First-principles data

Ti₃NbHfC₅ (space group I4mm), point defect Va_C⁰ (next to 6 Ti), supercell size: 50 atoms, reference: pure elements
functional: r2SCAN+D3(BJ)
defect formation enthalpy ΔHf: 1.11 eV

Co₂RhMgC (space group P4/mmm), point defect C_Co⁰, 30-atom supercell
functional: DFT (PBEsol)
mean radial displacement of the defect's first coordination shell (positive outward): -0.582 angstrom
greatest distance moved by any host atom: 0.946 angstrom

Cd3Zn5Te8 (space group Cm), Sb substituting for Te (site 6 of 8), 1 in 24
functional: r2SCAN meta-GGA
remark: doubtful: the moment doesn't fit the electron count, so bands are partly filled on this k-mesh
net spin magnetization integrated over the cell: 0.556 μB
largest local spin magnetic moment μ_spin: 0.110 μB

ordered SrPdSi₁.₅Ge₁.₅ (space group C2)
functional: r2SCAN meta-GGA
atomic volume: 19.6 Å³ per atom

Ni₉Co₃Fe₄ (space group P4̄m2), point defect Pd_Ni (site 3 of 5), 5.56% Pd doping
functional: DFT (PBEsol)
average DOS within approximately ±0.4 eV of the Fermi level: 0.820 states/eV per atom
spin polarization ratio near the Fermi energy: -48.15 %
net spin magnetization integrated over the cell: 43.03 μB
largest local spin magnetic moment μ_spin: 2.908 μB

InCu₄Ag (space group F4̄3m), point defect Va_Ag⁰, 24-atom supercell
functional: BLYP
average DOS within approximately ±0.4 eV of the Fermi level: 0.338 states/eV per atom

Cu₂RhBa (space group R3m), (112̄0)-oriented surface, 4.3 Å slab
functional: r2SCAN+SOC
average DOS within approximately ±0.2 eV of the Fermi level: 0.568 states/eV per atom

AgAuMg₂ (space group Fm3̄m), point defect Ca_Mg, 1 of 16 replaced
functional: MS0
remark: doubtful: it includes the strain energy of another functional's geometry
substitution energy E_sub: 0.47 eV